{"compound": "Al5W", "space_group": "P6322", "system": "interstitial C next to a vacancy of Al, vacancy on the 6g Al site", "method": "PBEsol + defect scattering theory", "remark": "not checked against measurements; only the initial slope, as a whole at.% may add far less", "residual resistivity in the dilute limit (averaged over directions) [μΩ cm per at.%]": 51.5}